DFT results

Compound; System; Method; Remark; Quadrupole coupling C_Q of ¹⁷O [MHz]
amorphous InGaZnO4 of low density (4.75 g/cm³); "O atom (bonded to 2 In and 1 Ga; 3.22 Å from the defect) at interstitial H (charge +1; as a hydroxyl; nearest metals Ga at 2.5 Å, Ga at 2.5 Å, Zn at 2.6 Å, In at 2.9 Å and In at 3.2 Å)"; HSE06 on r²SCAN geometries; "such values missed their lab check; a learned potential made the glass; the structure isn't a minimum in HSE06"; 5.47